When monolayer WSi2N4 on Pt(100) is calculated with r²SCAN+rVV10 with HSE06 band edges (remark: this method failed a lab check: a barrier's change between two contacts, against spectra), the electron barrier is 1.88 eV and the hole barrier is 0.814 eV. When an YCo5(0001) contact on cubic GeTe(111) is calculated with r²SCAN+rVV10 with HSE06 band edges (remark: this method failed a lab check: a barrier's change between two metals on one substrate), the electron barrier is 0.242 eV and the hole barrier is 0.0395 eV.